Computed values

r²SCAN with HSE06's shift gives glassy HfO$_{2}$/TiO$_{2}$-doped Ta$_{2}$O$_{5}$ (12.4 mol% HfO$_{2}$ and 10.6 mol% TiO$_{2}$) (remark: a learned potential made the glass) a theoretical Tauc gap of 4.523 eV and a refractive index at 633 nm of 2.129. r²SCAN with HSE06's shift gives amorphous Al42Si33Sr25 oxide (remark: a learned potential made the glass) a theoretical Tauc gap of 6.060 eV and a refractive index at 633 nm of 1.606. r²SCAN with HSE06's shift gives glassy Si$_{46}$Te$_{31}$S$_{23}$ (remark: a learned potential made the glass; this method failed a lab check: Tauc gap, between like materials) a theoretical Tauc gap of 1.243 eV. r²SCAN with HSE06's shift gives glassy Ta$_{2}$O$_{5}$-Ga$_{2}$O$_{3}$-HfO$_{2}$ (27.7 mol% Ga$_{2}$O$_{3}$ and 21.4 mol% HfO$_{2}$, balance Ta$_{2}$O$_{5}$) (remark: a learned potential made the glass) a theoretical Tauc gap of 4.942 eV and a refractive index at 633 nm of 2.011. r²SCAN with HSE06's shift gives glassy Si$_{0.79}$Mg$_{0.21}$O$_{0.77}$N$_{0.68}$ (remark: a learned potential made the glass) a theoretical Tauc gap of 4.977 eV and a refractive index at 633 nm of 1.772. r²SCAN with HSE06's shift predicts that glassy Te$_{61}$Si$_{39}$ (remark: a learned potential made the glass; this method failed a lab check: Tauc gap, between like materials) has a theoretical Tauc gap of 1.134 eV. r²SCAN with HSE06's shift gives amorphous Al93Hf7 oxide (remark: a learned potential made the glass) a theoretical Tauc gap of 5.892 eV and a refractive index at 633 nm of 1.719. r²SCAN with HSE06's shift predicts that glassy Te$_{55}$Sb$_{38}$Ge$_{7}$ (remark: a learned potential made the glass; this method failed a lab check: Tauc gap, between like materials) has a theoretical Tauc gap of 0.617 eV.